Calculated properties

When a (0 0 1)-oriented La2Au4Ag3 surface in Fmmm, orthorhombic (film thickness 14.5 Å) is calculated with HSE12, the calculated Eg is 0.00 eV.
We ran MS-B86bl on UAu2Sn in R-3m and found that its density of states within about 0.4 eV of the Fermi energy is 1.475 states/eV per atom and its maximum site-projected spin moment is 2.215 μ_B.
We ran HSE on the (100) surface of RuCoNi in C2/m (20.9 Å film) (remark: doubtful) and found that its vacuum work function is 3.82 eV.
When substitutional In on the Sn site (In_Sn) (site 1 of 2) in MoReSn2S8 in P1, triclinic (1/6 substitution) is calculated with HISS, the density of states within about 0.4 eV of the Fermi energy is 0.200 states/eV per atom.
When Cu3Ag4AuAl in Cm, monoclinic is calculated with r²SCAN, the mean atomic volume is 15.1 Å³ per atom.
We ran WC on a (1 1 0)-oriented MgInBi surface in F-43m, cubic (film thickness 9.9 Å) (remark: doubtful: it includes the strain energy of another functional's geometry) and found that its γ_surf is 0.56 J/m².
We ran GGA-PBEsol on neutral antisite Ga on the Mg sublattice (Ga_Mg) in Mg3Y3PdCuGa in P3, trigonal (27-atom host supercell) and found that its density of states within about 0.4 eV of the Fermi energy is 0.698 states/eV per atom.
When SrCaIr2In8 in Pmm2, orthorhombic is calculated with vdW-DF2, the calculated Eg is 0.00 eV.
We ran PET-OMAD-S (machine-learned potential) on the (100) surface of Pd4AuSn in C2/m (16.7 Å film) and found that its γ_surf is 1.60 J/m².
We ran r²SCAN on a (1 1 0)-oriented BaCuMnSe3 surface in Cmcm, orthorhombic (film thickness 3.8 Å) and found that its mean distance to the closest neighbouring atom is 2.493 Å, its extent of the slab's atomic coordinates along the surface normal is 2.686 Å and its smallest interatomic separation is 2.316 Å.
When a neutral vacancy on the Bi sublattice (V_Bi) (4-fold site) in CsMg4Bi3 in P4/mmm, tetragonal (32-atom host supercell) is calculated with optPBE-vdW, the total spin magnetic moment of the cell is 0.999 μ_B and the maximum site-projected spin moment is 0.048 μ_B.
When LaPtBi in P63mc, hexagonal is calculated with GGA-PBEsol, the density of states within about 0.4 eV of the Fermi energy is 0.230 states/eV per atom.
When a (1 1 0)-oriented Sc2TiZn3 surface in P4/mmm, tetragonal (film thickness 4.6 Å) is calculated with r²SCAN, the γ_surf is 1.59 J/m².
We ran r²SCAN on neutral antisite Sb on the As sublattice (Sb_As) (site 2 of 3) in Al6As5Sb in Pmm2, orthorhombic (72-atom host supercell) and found that its mean outward displacement of first-shell atoms from the defect site is 0.142 Å and its maximum change in position of a host atom is 0.150 Å.
We ran MVS on TiNi3Al6 in Amm2, orthorhombic and found that its density of states within about 0.4 eV of the Fermi energy is 0.441 states/eV per atom.
We ran GGA-PBEsol on a (0 0 1)-oriented MnAu2Sn6 surface in Immm, orthorhombic (film thickness 14.3 Å) (remark: doubtful) and found that its density of states within about 0.2 eV of the Fermi energy is 0.504 states/eV per atom.